crystal & space group & theory & result \\
\hline
Y3CuAl3Ge2 & P-62m & r2SCAN & ΔE_f -0.73 eV per atom \\
SrPa2O6 & P-3m1 & PBEsol, harmonic & softest optical mode frequency at q = 0 in GGA-PBEsol (negative if unstable) 89 cm-1; PBEsol wavenumber of the highest mode at q = 0 with no LO-TO correction 714 cm-1; PBEsol frequency of the softest cell-doubling mode (negative values denote imaginary modes) 46 cm-1; PBEsol frequency of the most unstable phonon mode (negative, or 0 if no mode is unstable) 0 cm-1; ω_max (PBEsol phonons) 715 cm-1; average phonon wavenumber in GGA-PBEsol 312 cm-1 \\
Sr2Ta2Mo2O13 & Fmm2 & r2SCAN & magnetic moment per atom 0.00 μ_B/atom \\
Os3Pt & P6_3/mmc & r2SCAN & shear modulus of elasticity 183 GPa; E-modulus 475 GPa \\